Calculated properties

crystal, space group, case, theory, remark, result, experiment
MnFeNi2, C2/m, -, MEAM (force field), not the ground state, G_Hill 65.17 GPa; E_VRH 173.8 GPa; VRH Poisson's ratio 0.334; v_L (polycrystal) 5.646 km s⁻¹; transverse acoustic velocity v_T in polycrystalline form 2.820 km s⁻¹; Θ_D (elastic) 416.6 K, -
γ′-Ni3Al, Pm-3m, -, DFT (PBEsol), -, lattice constant a 3.519 Å; crystallographic density D_x 7.739 g/cm3; ⟨d_NN⟩ 2.488 Å, "a = 3.57 Å (γ'), density = 7.4 g/cm³ (L12)"
PbHgSe2, R3m, -, rev-vdW-DF2, -, "crystallographic density D_x 7.674 g/cm3; ⟨d_NN⟩ 2.734 Å; lattice constant a 4.258 Å; unit-cell parameter c 23.39 Å; ⟨d_NN⟩ (Hg site, 4-fold coordination) 2.714 Å", -
CdSnMgO3, P4mm, -, DFT (LDA), -, calculated minimum direct energy gap 1.307 eV, -
CsScF4, I-4m2, -, RPBE, doubtful: it relaxed to a cell whose proportions differ from the given one's by over 8%, calculated minimum direct energy gap 6.558 eV, -
Fe5Ni, R-3m, -, MACE-MPA-0 (machine-learned potential), -, atomic volume 13.7 A^3/atom, -
ZrSeTe, P3m1, at 2 GPa, DFT (PBE), -, calculated bandgap 0.00 eV, -
Ag2NiSn, Pmm2, "+4.5% biaxial strain in the (001) plane, other dimensions held", DFT (PBEsol), -, ⟨d_NN⟩ 2.817 Å; minimum distance from Ni to its nearest neighbors 2.844 Å; largest Ni–ligand distance in the first coordination shell 3.088 Å, -
InBN2, P3m1, -, DFT (PBEsol), without LO-TO splitting, highest-frequency Γ mode without LO–TO splitting 1136 1/cm, -
PbS, P63/mmc, -, GW (G0W0@LDA), -, calculated bandgap 2.13 eV, PbS (Fm-3m): band gap = 0.41 eV (direct)
Pb2HfZrO6, P4/mmm, at 2 GPa, DFT (PBEsol), doubtful, electron effective mass 0.26 m0, -
BaPbZr2O6, Pmm2, +0.8% uniaxial strain along [001], DFT (PBE), -, calculated bandgap 3.43 eV, -
TaAl, R-3m, -, MACE-MPA-0 (machine-learned potential), -, atomic volume 17.2 A^3/atom, -
MoPdGe, P4/nmm, -, MACE-MPA-0 (machine-learned potential), -, ΔH_f -0.21 eV per atom, -
HfZrTi2O8, Pmmm, +2% biaxial strain in the (001) plane, PET-OMat-S (machine-learned potential), -, atomic volume 12.2 A^3/atom, -
Nb5MoN6, Amm2, -2% uniaxial strain along [010], DFT (PBE), -, largest Nb–ligand distance in the first coordination shell 2.245 Å; strain averaged over the two transverse directions 0.493 %, -